According to rev-vdW-DF2, the TMIn precursor adsorbed on a bare (100)-oriented TiC substrate (not dissociated, surface concentration 0.82E14 cm-2) (remark: at best metastable, as a reacted form is lower in r2SCAN+rVV10) has a d_min(In_ads-C_surf) of 2.40 Å.